PBEsol on HSE06 geometries run on anatase TiO₂, nitrogen substituting for oxygen neighboring yttrium substituting for titanium, charge -1, spin 1/2, about C2v symmetry, nucleus: O with 3 Ti at 1.92 to 1.98 Å, 2.93 Å from the atom with the most spin, mean of 2 alike (remark: this charge is never the stable one) finished: Fermi contact hyperfine coupling a_iso of ¹⁷O = 0.21 MHz, A_dip(¹⁷O) (A∥ = A_iso + 2A_dip) = -0.33 MHz, e²qQ/h for ¹⁷O = -1.35 MHz, N↑ − N↓ in the atom's Voronoi cell = -0.002 electrons
r2SCAN on HSE06 geometries run on m-HfO₂, indium substituting for hafnium neighboring lanthanum substituting for hafnium, charge -1, spin 1/2, about C1 symmetry, nucleus: O with 1 Hf at 2.06 Å, 1 In at 2.08 Å, 1 O at 2.12 Å and 1 La at 2.35 Å, 2.12 Å from the atom with the most spin (remark: this charge is never the stable one; in a test radical the isotropic part was over 25% off the all-electron value) finished: Fermi contact hyperfine coupling a_iso of ¹⁷O = -80.6 MHz, A_dip(¹⁷O) (A∥ = A_iso + 2A_dip) = -73.8 MHz